Simulation summary

Q: What does r2SCAN+rVV10 give for IrTaO5 (iridium tantalum oxide) (P-1)?
A: The E_form is -1.9 eV atom⁻¹.

Q: What does DFT (r2SCAN) give for CuRh(SO4)2 (C2/m)?
A: The E_form is -1.1 eV atom⁻¹.

Task: estimate the DFT (r2SCAN) result for NbC6 (niobium carbide) (P6/mmm).
Answer: E_form 0.3 eV atom⁻¹

Q: What does r2SCAN+rVV10 give for CdZnSnSb2Se (P3m1)?
A: The E_form is -0.3 eV atom⁻¹.